First-principles data

formula & case & method & energy of the next electron configuration found above the lowest at 0.7 Å separation [eV] & energy of the next electron configuration found above the lowest at 1.6 Å separation [eV] & energy of the next electron configuration found above the lowest at 1.8 Å separation [eV] & energy of the next electron configuration found above the lowest at 2 Å separation [eV] \\
\hline
two-atom system of uncharged V and W in free space & lowest electronic state identified & scalar-relativistic r²SCAN & 0.64 & 0.17 & 0.02 & 0.22 \\